r2SCAN+rVV10 gives 2H-phase MoSe₂ (P63/mmc) with 6.25% substitution of Te for Se (dopant density 2.0×10²¹ cm⁻³) (bulk layered material, dopants in the neutral charge state, periodically repeated, pristine-host r2SCAN+rVV10 cell parameters, 3m point symmetry at the dopant site) (remark: not checked against measurements) a mean nearest-neighbor distance of Te of 2.696 Å, a displacement of Te from the lattice site of 0.17 Å and a mean nearest-neighbor distance of the replaced atom in the undoped host of 2.530 Å.
r2SCAN+rVV10 predicts that 2H-phase WSe₂ (P63/mmc) with 6.25% substitution of Te for Se (dopant density 2.0×10²¹ cm⁻³) (bulk layered material, dopants in the neutral charge state, periodically repeated, pristine-host r2SCAN+rVV10 cell parameters, 3m point symmetry at the dopant site) (remark: not checked against measurements) has a mean nearest-neighbor distance of Te of 2.700 Å, a displacement of Te from the lattice site of 0.17 Å and a mean nearest-neighbor distance of the replaced atom in the undoped host of 2.533 Å.